Calculated properties

With DD-PBE0 on HSE06 geometries, we obtain for the (V<sub>Zn</sub>–Ag<sub>Zn</sub>) defect complex in wurtzite zinc monoxide in P6<sub>3</sub>mc, hexagonal (charge 0, spin 1/2, about Cs symmetry, nucleus: Zn with 4 O at 1.94 to 2.01 Å, 2.01 Å from the atom with the most spin, mean of 2 alike) an eQV_zz/h (⁶⁷Zn) of 18.9 MHz and an integrated spin magnetization in the atom's Voronoi volume of 0.004 electrons.
Calculations on the (Zn<sub>Ga</sub>–Fe<sub>Ga</sub>) defect complex in beta-gallium sesquioxide in C2/m, monoclinic (charge 0, spin 2, on the Ga site with 4 O at a mean 1.84 Å and the Ga site with 6 O at a mean 2.00 Å, about C1 symmetry, nucleus: Zn with 4 O at 1.90 to 2.03 Å, part of the defect, 3.37 Å from the atom with the most spin) with r²SCAN on HSE06 geometries yield an eQV_zz/h (⁶⁷Zn) of 22.8 MHz and an integrated spin magnetization in the atom's Voronoi volume of 0.007 electrons.
Calculations on the (Zn<sub>Al</sub>–Ga<sub>Al</sub>) defect complex in wurtzite aluminium nitride (charge 0, spin 1/2, about Cs symmetry, nucleus: Zn with 4 N at 1.96 to 2.21 Å, part of the defect, 2.21 Å from the atom with the most spin) with r²SCAN on HSE06 geometries yield an eQV_zz/h (⁶⁷Zn) of 52.4 MHz and an integrated spin magnetization in the atom's Voronoi volume of 0.056 electrons.
Calculations on Nb on Sn's site next to Zn on Sn's site in rutile SnO2 in P42/mnm (charge +1, spin 1, about C1 symmetry, nucleus: Zn with 4 O at 1.93 to 2.22 Å, part of the defect, 2.32 Å from the atom with the most spin) with HSE06 yield an eQV_zz/h (⁶⁷Zn) of 24.3 MHz, an asymmetry parameter of the electric-field-gradient (EFG) tensor of 0.41, an integrated spin magnetization in the atom's Voronoi volume of -0.004 electrons, a s-orbital spin population in the atom's PAW sphere of -0.003 electrons, a p-orbital spin population in the atom's PAW sphere of -0.005 electrons and a d-orbital spin population in the atom's PAW sphere of 0.006 electrons.
Calculations on the (Zr<sub>Al</sub>–Zn<sub>Al</sub>) defect complex in sapphire (aluminum(III) oxide) (charge +1, spin 1/2, about C1 symmetry, nucleus: Zn with 5 O at 1.88 to 2.23 Å, part of the defect, 2.41 Å from the atom with the most spin) with r²SCAN on HSE06 geometries yield an eQV_zz/h (⁶⁷Zn) of 32.4 MHz and an integrated spin magnetization in the atom's Voronoi volume of 0.041 electrons.
With HSE06, we obtain for Zn<sub>Mg</sub> in periclase (magnesium monoxide) (charge +1, spin 1/2, about D2h symmetry, nucleus: Zn with 6 O at 2.02 to 2.13 Å, part of the defect, 2.02 Å from the atom with the most spin) (remark: the sign means little, as η is near 1) an eQV_zz/h (⁶⁷Zn) of -21.7 MHz and an asymmetry parameter of the electric-field-gradient (EFG) tensor of 0.98.
Calculations on the (Zn<sub>Ga</sub>–Al<sub>Ga</sub>) defect complex in wurtzite gallium mononitride in P6<sub>3</sub>mc, hexagonal (charge 0, spin 1/2, about C1 symmetry, nucleus: Zn with 4 N at 1.98 to 2.24 Å, part of the defect, 2.24 Å from the atom with the most spin) with HSE06 yield an eQV_zz/h (⁶⁷Zn) of 50.2 MHz, an asymmetry parameter of the electric-field-gradient (EFG) tensor of 0.01, an integrated spin magnetization in the atom's Voronoi volume of 0.036 electrons, a s-orbital spin population in the atom's PAW sphere of -0.011 electrons, a p-orbital spin population in the atom's PAW sphere of 0.012 electrons and a d-orbital spin population in the atom's PAW sphere of 0.036 electrons.
With DD-PBE0 on HSE06 geometries, we obtain for Zn<sub>Si</sub> in 3C-carborundum (3C polytype, charge -1, spin 1/2, about C3v symmetry, nucleus: Zn with 4 C at 2.01 to 2.19 Å, part of the defect, 2.19 Å from the atom with the most spin) an eQV_zz/h (⁶⁷Zn) of 48.4 MHz and an integrated spin magnetization in the atom's Voronoi volume of 0.077 electrons.
Calculations on the (F<sub>i</sub>–Li<sub>Zn</sub>) defect complex in monoclinic indium gallium zinc oxide in P2/m, monoclinic (Ga and Zn ordered in rows, charge +1, spin 3/2, about C1 symmetry, nucleus: Zn with 4 O at 1.94 to 1.98 Å, 4.22 Å from the atom with the most spin) with HSE06 yield an eQV_zz/h (⁶⁷Zn) of -6.40 MHz, an asymmetry parameter of the electric-field-gradient (EFG) tensor of 0.55, an integrated spin magnetization in the atom's Voronoi volume of 0.002 electrons, a s-orbital spin population in the atom's PAW sphere of -0.006 electrons, a p-orbital spin population in the atom's PAW sphere of -0.007 electrons and a d-orbital spin population in the atom's PAW sphere of 0.016 electrons.
Calculations on Zn on Y's site in cubic Y2O3 in Ia-3 (charge 0, spin 1/2, on the Y site with 6 O at a mean 2.28 Å, about C1 symmetry, nucleus: Zn with 4 O at 2.00 to 2.21 Å, part of the defect, 2.86 Å from the atom with the most spin) with r²SCAN on HSE06 geometries (remark: a lower, rearranged state exists; the sign means little, as η is near 1) yield an eQV_zz/h (⁶⁷Zn) of 7.34 MHz.